* Zr7In (Fm-3m), neutral missing Zr atom (VZr) (next to 2 In and 10 Zr), 32-atom host supercell, In-rich regime: SOGGA11 (remark: doubtful: it includes the strain energy of another functional's geometry) defect formation enthalpy ΔHf 1.39 eV
* CdZn3Te4 (Pmm2), neutral missing Te atom (VTe) (next to 2 Cd and 2 Zn), 32-atom cell, chemical potentials of the pure elements: WC defect formation enthalpy ΔHf 2.36 eV
* Ba6IrPtAu2 (R3), neutral Pt self-interstitial (Pt_i), 30-atom cell, chemical potentials of the pure elements: vdW-DF (remark: doubtful: it includes the strain energy of another functional's geometry) defect formation enthalpy ΔHf -1.62 eV
* YIrZn (Cmcm), neutral missing Ir atom (VIr), 36-atom cell, chemical potentials of the pure elements: vdW-DF-cx (remark: doubtful: it includes the strain energy of another functional's geometry) defect formation enthalpy ΔHf 1.89 eV
* NiCo2Te4 (I41/amd), neutral antisite Co on the Ni sublattice (CoNi), 28-atom cell, chemical potentials of the pure elements: MACE-MPA-0 (machine-learned potential) defect formation enthalpy ΔHf 0.48 eV
* Ba2CuZnO4 (P4/mmm), neutral interstitial H (H_i), 32-atom cell, chemical potentials of the pure elements: r2SCAN+D3(BJ) defect formation enthalpy ΔHf 0.36 eV
* Tl2SeBr6 (I4/m), neutral Se vacancy, 36-atom cell, from the pure elements: WC (remark: doubtful: it includes the strain energy of another functional's geometry) defect formation enthalpy ΔHf 2.26 eV
* Ta2W2S3Se5 (P3m1), neutral Se-on-W antisite (site 1 of 2), 48-atom cell, from the pure elements: rVV10 defect formation enthalpy ΔHf 4.46 eV
* double perovskite Sr2CoNbO6 (Fm-3m), neutral antisite Co on the Nb sublattice (CoNb), 40-atom cell, chemical potentials of the pure elements: r²SCAN (remark: doubtful) defect formation enthalpy ΔHf 9.13 eV
* V3Al (Cmmm), neutral missing vanadium atom (Va_V) (next to 14 V), 36-atom host supercell, Al-rich regime: SevenNet-l3i5 (machine-learned potential) defect formation enthalpy ΔHf 2.95 eV
* Y6AsSb5 (C2/m), neutral missing Sb atom (VSb) (site 1 of 3), 36-atom cell, chemical potentials of the pure elements: PBEsol defect formation enthalpy ΔHf 3.06 eV
* Pt7ZnSi2 (I4/mmm), neutral Si self-interstitial (Si_i), 30-atom cell, chemical potentials of the pure elements: PBEsol defect formation enthalpy ΔHf 0.31 eV
* Ba3Hf2VO9 (P-3m1), neutral vanadium self-interstitial, 30-atom cell, chemical potentials of the pure elements: HSE06 (remark: doubtful: it includes the strain energy of another functional's geometry) defect formation enthalpy ΔHf 2.17 eV
* CrNiGe (Cmcm), neutral missing Ni atom (VNi), 24-atom cell, chemical potentials of the pure elements: r²SCAN (remark: doubtful: it includes the strain energy of another functional's geometry) defect formation enthalpy ΔHf 0.54 eV
* Y3Zr3TaN8 (R-3m), neutral antisite Y on the Zr sublattice (YZr), 30-atom cell, chemical potentials of the pure elements: r2SCAN+rVV10 defect formation enthalpy ΔHf 0.44 eV
* BiSb5Se6Te3 (P1), neutral missing Se atom (VSe) (site 4 of 6), 30-atom cell, chemical potentials of the pure elements: rev-vdW-DF2 (remark: doubtful: it includes the strain energy of another functional's geometry) defect formation enthalpy ΔHf 1.51 eV
* Sc7As2Te2 (Imm2), neutral missing Te atom (VTe) (7-fold site), 33-atom cell, chemical potentials of the pure elements: HSE06 (remark: doubtful: it includes the strain energy of another functional's geometry) defect formation enthalpy ΔHf 3.94 eV
* Y2Ni4ZnAs3 (P-4m2), neutral missing Ni atom (VNi) (site 3 of 3), 30-atom cell, chemical potentials of the pure elements: PET-OMat-S (machine-learned potential) defect formation enthalpy ΔHf 0.56 eV
* VIrRh2 (P4/mmm), neutral interstitial C (C_i), 32-atom cell, chemical potentials of the pure elements: HSE06 (remark: doubtful: it includes the strain energy of another functional's geometry) defect formation enthalpy ΔHf 1.17 eV
* Ga4PAs3 (P3m1), neutral antisite P on the Ga sublattice (PGa) (site 6 of 8), 48-atom cell, chemical potentials of the pure elements: PBEsol defect formation enthalpy ΔHf 2.30 eV
* Y10Sn3As3 (P-62m), neutral interstitial O (O_i), 32-atom cell, chemical potentials of the pure elements: SOGGA11 (remark: doubtful: it includes the strain energy of another functional's geometry) defect formation enthalpy ΔHf -4.71 eV
* Nb5Fe4Si4 (I4/m), neutral antisite Nb on the Fe sublattice (NbFe), 26-atom cell, chemical potentials of the pure elements: PBEsol (remark: doubtful: the cells may be in different spin or electronic states, so their differences needn't come from the stated change) defect formation enthalpy ΔHf 1.25 eV
* Ca6Ag16N (Im-3m), neutral Ag interstitial, 46-atom cell, from the pure elements: PBEsol defect formation enthalpy ΔHf 2.05 eV
* TiPd3 (I4/mmm), neutral missing Ti atom (VTi), 32-atom host supercell, Pd-rich regime: r²SCAN defect formation enthalpy ΔHf 1.26 eV